NaSnF2Cl [P2_1/m] was studied in PBEsol, where its ΘD (elastic) equals 195.8 K.
Ti2CSn [C2/m] was studied in r2SCAN, where its ΘD (elastic) equals 452.8 K.
Co2WGe2 [Fmmm] was studied in PBEsol, where its ΘD (elastic) equals 277.0 K.
Pd2ZnSi2 [C2/m] was studied in PBEsol, where its ΘD (elastic) equals 346.9 K.
Y7Ir2Te2 [Imm2] was studied in MACE-MPA-0 (machine-learned potential), where its ΘD (elastic) equals 234.0 K.
Within PET-OMat-S (machine-learned potential), Cd8MgSnS2Te4Se4 [P2/m] is found to have a ΘD (elastic) of 216.8 K.
Within PBEsol, RbKPtTe2 [Imm2] is found to have a ΘD (elastic) of 137.4 K.
Within r2SCAN, NaCu3ZrTeSeS2 [Cm] is found to have a ΘD (elastic) of 250.4 K.
Within PBEsol, TiFe2Rh [F-43m] is found to have a ΘD (elastic) of 455.7 K.
Within PBEsol, Y6PdCu5 [Cmmm] is found to have a ΘD (elastic) of 283.6 K.
Within PBEsol, InGa2AlS6 [C2/c] is found to have a ΘD (elastic) of 355.5 K.
Within MACE-MPA-0 (machine-learned potential), La2Y2Sb3Bi [I4/mmm] is found to have a ΘD (elastic) of 226.6 K.
CsKO8BrCl [R3m] was studied in HSE06, where its ΘD (elastic) equals 154.6 K.
Within PBEsol, YRhAu2 [I-4m2] is found to have a ΘD (elastic) of 257.5 K.
Within SevenNet-0 (machine-learned potential), Mo3Ga2B2 [Immm] is found to have a ΘD (elastic) of 369.8 K.
CsSnSb [P6_3mc] was studied in PBEsol, where its ΘD (elastic) equals 152.9 K.
Within PBEsol, In2SbP [P-4m2] is found to have a ΘD (elastic) of 227.8 K.
Within PBEsol, AuBi2Te [R-3m] (remark: doubtful: it relaxed to a cell whose proportions differ from the given one's by over 8%) is found to have a ΘD (elastic) of 127.9 K.
Fe3Pd4Ni2 [C2/m] was studied in EAM (force field), where its ΘD (elastic) equals 306.2 K.
Within PBEsol, Sc3Sb2Te [C2/m] (remark: doubtful: it relaxed to a cell whose proportions differ from the given one's by over 8%) is found to have a ΘD (elastic) of 304.8 K.
Mg2Al3GaO8 [R-3m] was studied in r2SCAN, where its ΘD (elastic) equals 786.7 K.
Within r2SCAN, Ti2CrCo [Fm-3m] (remark: doubtful) is found to have a ΘD (elastic) of 428.1 K.
AcLaTl2Se4 [P2/m] was studied in PBEsol, where its ΘD (elastic) equals 175.0 K.
Sc6Te3SeS2 [C2/m] was studied in PBEsol, where its ΘD (elastic) equals 356.0 K.
Within PBEsol, Ba2Zn6In [P-3m1] is found to have a ΘD (elastic) of 184.5 K.
RuSnPb7 [P-6] was studied in r2SCAN, where its ΘD (elastic) equals 102.0 K.
GdCoPb2Si [Fmm2] was studied in PET-OMat-S (machine-learned potential), where its ΘD (elastic) equals 187.1 K.
Al3BP4 [Cm] was studied in PET-MAD-S 1.6 (machine-learned potential), where its ΘD (elastic) equals 628.7 K.
Within PBEsol, Li3AgF4 [Pm-3m] is found to have a ΘD (elastic) of 350.6 K.
Within PET-OMAD-S (machine-learned potential), In4AgAu7Bi2Sb2 [Cm] is found to have a ΘD (elastic) of 120.7 K.
PbCdSn2Se3S [Cm] was studied in PBEsol, where its ΘD (elastic) equals 212.4 K.
Within PBEsol, Zr5CN4 [Immm] is found to have a ΘD (elastic) of 690.4 K.